Simulation summary

DFT-PBE predicts that TiMo2Si2C5 (R3m) has a DOS within ~0.2 eV of EF of 0.432 states/eV per atom.

DFT-PBE gives a two-dimensional structure of CuGeO2 (in the CuSnO2 lattice) (remark: doubtful) a DOS within ~0.2 eV of EF of 0.257 states/eV per atom.

DFT-PBE gives RbIn3C5 (Amm2) (remark: doubtful) a DOS within ~0.2 eV of EF of 0.354 states/eV per atom.

BLYP predicts that CoPtNi2Si4 (Pm) has a DOS within ~0.2 eV of EF of 0.339 states/eV per atom.

DFT (LDA) predicts that ordered NiSi0.5Ge0.5 (Pmc21) has a DOS within ~0.2 eV of EF of 0.277 states/eV per atom.

DFT-r2SCAN gives Ga2Al2N2AsP (P2) ((001) biaxial strain, ε = +0.5%) (remark: doubtful) a DOS within ~0.2 eV of EF of 0.060 states/eV per atom.

DFT-PBE predicts that PbSiAs2 (R3m) has a DOS within ~0.2 eV of EF of 0.436 states/eV per atom.

DFT-r2SCAN predicts that ordered PdSn0.5Ge0.5 (Pmn21) (-2% [100] uniaxial strain) has a DOS within ~0.2 eV of EF of 0.232 states/eV per atom, a strain energy Es of 1.341 meV atom⁻¹ and a uniaxial tensile stress (negative in compression) of -1.054 GPa.

revTPSS predicts that CaCdAlSi2 (P3m1) (in the SrCdAlSi2 lattice) has a DOS within ~0.2 eV of EF of 0.378 states/eV per atom.

DFT-PBEsol gives Ta3WC4 (C2/m) a DOS within ~0.2 eV of EF of 0.326 states/eV per atom.

DFT-PBEsol gives LiGaS2 (Pmmm) (in the LiAlS2 lattice) (remark: doubtful) a DOS within ~0.2 eV of EF of 0.072 states/eV per atom.

DFT (LDA) gives CuPbAlAs2 (Pmmm) a DOS within ~0.2 eV of EF of 0.358 states/eV per atom.